We ran LDA on Ga (Cmce) and found that its DOS within ~0.2 eV of E_F is 0.201 states/eV per atom.